First-principles data

According to r2SCAN+rVV10, a surface W atom (bonded to 10 W, and to C and Cu of the adsorbate; level with the adsorbate-free surface's top heavy atom) beside the adsorbed product of the step Cu(acac)2 → Cu(acac)* + acac* on W(110) (clean surface) (adsorbate coverage of 0.88 per nm²) (remark: the product may have lower forms) has a W-W bond length (min) of 2.69 Å, a maximum W–W bond length of 3.29 Å, a W(surface)-C(adsorbate) bond distance of 2.35 Å and a W(surface)-Cu(adsorbate) bond distance of 2.60 Å.